ScTaRu2 [P4/mmm, No. 123], (101) facet, Sc termination above Ru and, on the other side, Ru termination above Ta
functional: r²SCAN
mean specific surface energy: 2.80 J/m^2
average tensile surface stress (τ_11 + τ_22)/2: 1.9 N/m

CaSc3Rh4 [R-3m], (01-12) surface, ending in CaSc over 2 Rh and, on the other side, ending in 2 Rh over 2 Sc
functional: r²SCAN
mean specific surface energy: 1.78 J/m^2
average tensile surface stress (τ_11 + τ_22)/2: 2.5 N/m

Zr2TiAg [P4/mmm, No. 123], (101) facet, Ti termination above Zr and, on the other side, Zr termination above Ag
functional: r²SCAN
mean specific surface energy: 1.77 J/m^2
average tensile surface stress (τ_11 + τ_22)/2: 2.0 N/m

AgPtAsS2 [Cmc2_1, No. 36], (001) facet, S termination above S and AgPt and, on the other side, As termination above AgPt
functional: r²SCAN
mean specific surface energy: 0.73 J/m^2
average tensile surface stress (τ_11 + τ_22)/2: 1.1 N/m

Cu3AsSeS3 [Cm, No. 8], (110) facet, Se termination above Cu and, on the other side, Cu termination above S and Cu
functional: r²SCAN
mean specific surface energy: 0.45 J/m^2
average tensile surface stress (τ_11 + τ_22)/2: -0.3 N/m

MgZr3PdPt2In2 [Amm2], (011) surface, ending in half a plane of In over Pt and, on the other side, ending in half a plane of In over ZrPdIn
functional: r²SCAN
mean specific surface energy: 1.64 J/m^2
average tensile surface stress (τ_11 + τ_22)/2: 1.6 N/m

Y4ON3 [Pm-3m, No. 221], (210) facet, a half-occupied layer of Y2N2 termination above Y2ON
functional: r²SCAN
mean specific surface energy: 1.87 J/m^2
average tensile surface stress (τ_11 + τ_22)/2: 1.6 N/m

DyCuGe [P63mc], (0001) surface, ending in half a plane of Dy over Cu and, on the other side, ending in half a plane of Dy over Ge
functional: r²SCAN
mean specific surface energy: 1.64 J/m^2
average tensile surface stress (τ_11 + τ_22)/2: 0.9 N/m

UNi4Sn [F-43m], (111) surface, ending in 3 Ni over U and, on the other side, ending in Sn over Ni
functional: r²SCAN
mean specific surface energy: 1.56 J/m^2
average tensile surface stress (τ_11 + τ_22)/2: 1.7 N/m

Bi2Ge3Te6 [R3m, No. 160], (0001) facet, Te termination above Ge, Te, Bi, Te, Bi, Te, Ge, Te and Ge and, on the other side, Te termination above Ge, Te and Ge
functional: r²SCAN+rVV10
mean specific surface energy: 0.16 J/m^2
cleavage energy per unit area: 19.8 meV/Å²
average tensile surface stress (τ_11 + τ_22)/2: 0.4 N/m

FeAl3 [P4_2/mnm, No. 136], (111) facet, 2 Al termination above Fe and, on the other side, Al termination above 2 Al
functional: r²SCAN
mean specific surface energy: 1.84 J/m^2
average tensile surface stress (τ_11 + τ_22)/2: 1.4 N/m

YGe3 [Cmcm, No. 63], (010) facet, Y termination above Ge and, on the other side, 2 Ge termination above 2 Ge
functional: r²SCAN
mean specific surface energy: 1.18 J/m^2
average tensile surface stress (τ_11 + τ_22)/2: 0.4 N/m